Calculated properties

sphalerite (ZnS) was studied in HSE06, where its calculated band gap E_g equals 3.37 eV. In the lab, it shows a band gap of 3.54 eV (sphalerite, 298 K). Within r2SCAN+DMFT at 600 K with a fixed double counting, Co (Fm-3m) (double counting: fixed, bands: r2scan, kelvin: 600) is found to have a change in resistivity ρ on lowering the assumed scattering rate from Γ to Γ/10 of 60 %. Bi₃O₂S₃ (I4/mmm) was studied in r²SCAN, where its calculated band gap E_g equals 0.62 eV. A (021) slab of VRh (Cmmm) was studied in r²SCAN, where its E_vac − E_F equals 4.68 eV. Within DD-r2SCANH, LiCa₃Si₂N₅ (C2/c) is found to have a calculated band gap E_g of 4.40 eV. Within r²SCAN, a (310) slab of Ru₂O₅ (C2/c) is found to have an E_vac − E_F of 6.17 eV. Within r²SCAN, ZrTi2Ga4 (I4/mmm) is found to have an E_form of -0.58 eV/atom. Within r²SCAN, SrPrCo₄P₄ (P4/mmm) is found to have a B_0 of 102 GPa. The (110) surface of La3ZrPd12 (Im-3m) was studied in r²SCAN, where its surface energy σ equals 1.54 J/m2. Ba₂ZnAs₂ (Ibam) was studied in r²SCAN, where its lattice thermal conductivity along the a axis at 300 K from the Boltzmann transport equation with r2SCAN equals 1.39 W/m-K, its r2SCAN lattice thermal conductivity κ_L in the b direction at 300 K from the phonon Boltzmann equation equals 1.15 W/m-K, its lattice contribution to the c-axis thermal conductivity at 300 K from Boltzmann transport theory at the r2SCAN level equals 1.76 W/m-K, its phonon MFP at 50% of cumulative κ_L at 300 K from the Boltzmann transport equation with r2SCAN equals 21.6 nm, its isotope-pure κ_ph at T = 300 K, averaged over directions (BTE, r2SCAN) equals 1.44 W/m-K and its 4-phonon to total scattering rate ratio for heat-carrying modes (phonon BTE, r2SCAN, 300 K) equals 6.0 %. TmPdZn (P6̄2m) was studied in r²SCAN, where its atomic volume equals 18.7 Å³/atom. Within r2SCAN+rVV10, a (201̄) slab of Sr₃Zn₂Bi₄ (C2/m) is found to have a surface energy σ of 0.53 J/m2. Within G0W0@r2SCAN, Mg₃Ni₄Al₂ (P3̄m1) is found to have a G0W0 electron lifetime at 2 eV of 6.7 fs, an inelastic mean free path (IMFP) of 2 eV electrons from G₀W₀ of 5.1 nm, an inelastic mean free path (IMFP) of 5 eV electrons from G₀W₀ of 1.78 nm, a hot-hole lifetime at 2 eV (G0W0) of 3.6 fs and a G0W0 hole inelastic mean free path at 2 eV of 0.3 nm. Within HSE06 with spin-orbit coupling, sulvanite-type Cu₃NbSe₄ is found to have an overall proportion of CBM spin polarization along one axis from HSE06 of 33 %, a difference between the minimum direct gap and the fundamental gap (HSE06+SOC) of 0.55 eV, a valence-band-edge valley splitting calculated with HSE06 of 0.000 meV and a HSE06 Rashba fraction of the CBM spin texture of 0.00 %. La₂ScAl₃ (R3̄m) was studied in r2SCAN, with independent particles, where its 193 nm k value of the film equals 2.23, its refractive index n of the film at 193 nm equals 0.89 and its layer thickness d (OD = 3, λ = 193 nm) equals 51 nm. Within AMSET without the carriers' screening of phonons (r2SCAN's bands fitted to HSE06's, with spin-orbit coupling), NaLuTe₂ (R3̄m) is found to have a μ_e (AMSET, 600 K) of 15 cm² V⁻¹ s⁻¹, an n-type PF_max at 600 K calculated with AMSET of 12.9 μW/(cm K²), a thermoelectric power from AMSET for 10¹⁹ electrons/cm³ at 600 K of -415 μV K⁻¹, a ZT at optimal n-type doping (T = 600 K, assumed κ_L) of 0.52, an electron drift mobility along the second-best axis at T = 600 K from AMSET of 18 cm² V⁻¹ s⁻¹ and an electron POP scattering rate at 600 K (undoped crystal) of 254.3 per ps.